[rev-vdW-DF2] the reaction Ru(C2H5)Cp(CO)2* → Ru(cyclo[CCHCHCHCH])(C2H5)(CO)2* + H* on Ru(0001) precovered with 7.5 NH per nm², 1.59 nm² cell (remark: this method missed its lab check on clean surfaces' barriers; the layer has a lower arrangement that the search missed): activation barrier from the adsorbed reactant = 0.51 eV, energy of the transition state relative to the gas-phase reactant = -1.48 eV, energy of the transition state less that on the clean surface, both relative to the gas = 1.15 eV
[r²SCAN+rVV10//rev-vdW-DF2] elementary step MoO2Br2* → MoOBr2* + O* on Br-covered Mo(321) with 6.3 preadsorbed Br atoms per nm², 1.11 nm² of surface per periodic cell (remark: the same calculation in rev-vdW-DF2 missed its lab check on clean surfaces' barriers; the layer rearranges into a higher form than its reference, and a lower one may exist): activation barrier from the adsorbed reactant = 0.58 eV, energy of the transition state relative to the gas-phase reactant = -3.57 eV, energy of the transition state less that on the clean surface, both relative to the gas = 3.40 eV
[optB88-vdW//rev-vdW-DF2] the reaction CH2CCHN* → CH2CCN* + H* on Al/Cu-terminated θ-CuAl2(101) (remark: the same calculation in rev-vdW-DF2 missed its lab check; the surface itself rearranges): activation barrier from the adsorbed reactant = 1.42 eV
[optB88-vdW//rev-vdW-DF2] reaction Si2H6* → 2 SiH3* on Si-terminated IrSi(011) (axes b < a < c) precovered with 4.4 PF3 per nm², 1.57 nm² of surface per periodic cell (remark: the same calculation in rev-vdW-DF2 missed its lab check on clean surfaces' barriers; only an estimate, as no saddle converged; further bonds break past the saddle): activation barrier from the adsorbed reactant = 1.52 eV, energy of the transition state relative to the gas-phase reactant = 1.04 eV